5-layer stack of MoS2 in AbA CaC AbA BaB AcA stacking, bottom-up stacking notation, uppercase anions; r²SCAN+rVV10 (remark: not checked against measurements); CB edge position (K point) vs. top vacuum level -4.499 eV; layer 1 character of the conduction-band minimum (bottom layer = 1) 0.00 %; layer 2 character of the conduction-band minimum (bottom layer = 1) 100 %; layer 3 character of the conduction-band minimum (bottom layer = 1) 0.00 %; layer 4 character of the conduction-band minimum (bottom layer = 1) 0.00 %; layer 5 character of the conduction-band minimum (bottom layer = 1) 0.00 %